Computed values

r2SCAN gives hexagonal Sn2MnTi6 (No. 189) a bulk modulus of 112 GPa.
r2SCAN+rVV10 gives cubic Tl6PdTe2 (No. 225) a formation energy of -0.21 eV per atom.